Simulation summary

tetragonal In1 Pd2 Th2 in P4/mbm, Mg dopant on an In site, substituted fraction x = 1/6
functional: r2SCAN
lattice parameter a: 7.894 Å
lattice parameter c: 3.858 Å
average distance from the dopant site to its 14 nearest neighbors: 3.416 Å
ΔV/V (per-atom volumes): -0.007 %

monoclinic Hg2 In1 Se1 in C2/m, (110) slab, 7.8 Å thick film
functional: HISS
calculated energy band gap: 1.21 eV